Computed values

We ran PET-MAD-S 1.6 (machine-learned potential) on tetragonal SrMgAg<sub>5</sub> in I-4m2 ((001) biaxial strain, ε = -0.5%) and found that its cell volume per atom is 20.6 Å³ per atom. We ran PBEsol on trigonal IrGe<sub>4</sub> in P3<sub>1</sub>21 (uniaxial strain ε = +1% along [11-20]) and found that its cell volume per atom is 17.4 Å³ per atom. When tetragonal WRu<sub>4</sub>Ag<sub>3</sub> in I4/mmm is calculated with PET-OMat-S (machine-learned potential), the cell volume per atom is 15.4 Å³ per atom. We ran PBEsol on CoNi2InSb in P-6m2 (-1.5% uniaxial strain along [1-100]) and found that its cell volume per atom is 15.0 Å³ per atom.